First-principles data

amorphous In-Ga-Zn oxide (In:Ga:Zn = 2:3:1), O atom (neighbours Ga at 1.92 Å (which has 4 O), Ga at 1.97 Å (5 O), Ga at 1.98 Å (4 O), In at 2.43 Å (6 O)), defect-free, quenched sample 6
functional: r2SCAN ΔSCF
remark: not checked against measurements; a learned potential made the glass
E_B(O 1s) − ⟨E_B(O 1s, defect-free film)⟩: 0.54 eV

pristine In0.5Ga0.5As (110) facet, O atom (in O2; bonded to O, and to As of the surface) of reacted O3 (split into O2 (on As and Ga) and O (on As and Ga)), coverage 0.69 per nm²
functional: r2SCAN ΔSCF on r2SCAN+rVV10 geometries
remark: not checked against measurements; the alloy is an ordered stand-in; other products may be lower; less sure, as electrons probably drifted into a level that the hole pulls down
O 1s binding energy shift relative to O bonded to O in gas-phase O3: -5.20 eV
final-state contribution to the O 1s core-level shift relative to O bonded to O in gas-phase O3: -3.80 eV

a-HfO2/a-Al2O3 stack, O atom (bonded to 3 Al at 1.77 to 1.83 Å; 2.4 Å from the defect's centre; 3.8 Å into the amorphous Al2O3 from the interface) at an O vacancy (charge +2; 3.1 Å into the amorphous Al2O3 from the interface) in a stack
functional: HSE06 ΔSCF
remark: atoms' shifts narrowly missed their lab check; one small model of the interface; atoms move off their sites; the defect has rebonded away from its first site
O 1s chemical shift relative to the same atom in the absence of the defect: 1.17 eV

amorphous multicomponent oxide with In, Ga and Zn cations in a mole ratio of 1:4:1, O atom (neighbours Ga at 1.88 Å (which has 4 O), Ga at 1.95 Å (5 O), Ga at 1.96 Å (4 O); 3.83 Å from the defect) at an O vacancy holding one H (charge +1; as H on metal; the missing O was bonded to 2 Ga and 1 Zn; nearest metals Ga at 1.7 Å, Ga at 2.2 Å, Zn at 2.7 Å, Ga at 2.9 Å and Ga at 3.5 Å)
functional: LAK ΔSCF on r2SCAN geometries
remark: not checked against measurements; a learned potential made the glass; without the cell's charged background, about 0.2 eV higher per unit of positive charge
E_B(O 1s) − ⟨E_B(O 1s, defect-free film)⟩: 0.80 eV